Calculated properties

According to r2SCAN+rVV10, a freestanding ZrO2 thin film with (111) surfaces and 3 cation layers derived from the cubic P-43m structure (unpassivated, symmetry enforced) (remark: not checked against measurements; keeps its phase only while its symmetry is held) has a mean Bader charge of the cations in cation layer 1 from the higher-vacuum-level face of 2.68 e, a mean Bader charge of the cations in cation layer 2 from the higher-vacuum-level face of 2.70 e and a mean Bader charge of the cations in cation layer 3 from the higher-vacuum-level face of 2.68 e.